DFT results

Formula, Space group, System, Functional, Remark, Result
monoclinic zirconium(IV) oxide, -, "complex of a lanthanum-on-zirconium substitution and a lanthanum-on-zirconium substitution, charge -1, spin 1/2, about C1 symmetry, nucleus: O with 3 Zr at 2.05 to 2.18 Å, 2.84 Å from the atom with the most spin", r2SCAN on HSE06 geometries, this charge is never the stable one; in a test radical the isotropic part was over 25% off the all-electron value, isotropic hyperfine parameter a for ¹⁷O -7.42 MHz; anisotropic ¹⁷O hyperfine coupling constant b (A∥ = a + 2b) -5.96 MHz
HfO2, Pca21, "Sc on Hf's site next to Ti on Hf's site, charge 0, spin 1/2, about C1 symmetry, nucleus: O with 3 Hf at 2.02 to 2.20 Å, 2.59 Å from the atom with the most spin", HSE06 hybrid DFT, "a lower, rearranged state exists; the electron may be partly the host's own", isotropic hyperfine parameter a for ¹⁷O -12.4 MHz; anisotropic ¹⁷O hyperfine coupling constant b (A∥ = a + 2b) -11.7 MHz; ¹⁷O quadrupole coupling constant 2.00 MHz; asymmetry parameter of the electric-field-gradient (EFG) tensor 0.52; net spin within the atom's Voronoi cell 0.066 electrons; net s-electron spin within the atom's projector augmented-wave sphere 0.002 electrons
MgO, Fm-3m, "Na on Mg's site, charge 0, spin 1/2, about Cs symmetry, nucleus: O with 5 Mg at 2.02 to 2.12 Å and 1 Na at 2.21 Å, 3.09 Å from the atom with the most spin", r2SCAN on HSE06 geometries, "HSE06, which gave the structure, may spread the hole too far; its structure isn't quite that of the measured centre; in a test radical the isotropic part was over 25% off the all-electron value", isotropic hyperfine parameter a for ¹⁷O -5.01 MHz; anisotropic ¹⁷O hyperfine coupling constant b (A∥ = a + 2b) -7.81 MHz
ordered Hf0.5Zr0.5O2, #7, "complex of a gallium-on-hafnium substitution and a tungsten-on-hafnium substitution, polar orthorhombic phase, Hf and Zr in alternate (001) planes, charge 0, spin 1/2, about C1 symmetry, nucleus: O with 1 Ga at 2.07 Å, 2 Zr at 2.17 to 2.32 Å and 1 W at 2.21 Å, 2.21 Å from the atom with the most spin", PBEsol on HSE06 geometries, -, isotropic hyperfine parameter a for ¹⁷O -0.33 MHz; anisotropic ¹⁷O hyperfine coupling constant b (A∥ = a + 2b) -4.08 MHz; ¹⁷O quadrupole coupling constant -1.91 MHz; net spin within the atom's Voronoi cell 0.032 electrons